Calculated properties

Task: estimate the HSE06 (relaxed in HSE06) result for a single added water, H₂O or 2OH, in amorphous In–Zn–O (In:Zn = 5:1 at.) (at a site beside a void where it rests at charge 0 as two hydroxyls, with O bonded to Zn at 2.00 Å, In at 2.27 Å, In at 2.28 Å, and O bonded to Zn at 2.10 Å, In at 2.20 Å, In at 2.22 Å) (remark: a learned potential made the glass; not checked against measurements, and a related check on crystals missed; one site in one model; includes a lasting rearrangement of the glass).
Answer: energy as two hydroxyls less that as the whole molecule -0.70 eV